Q: What does HSE06 hybrid DFT give for PbFe₂SnO₆(0 1 0) (Pmn2₁) (11.0 Å film) (remark: not the ground state; doubtful)?
A: The E_vac − E_CBM is 3.49 eV.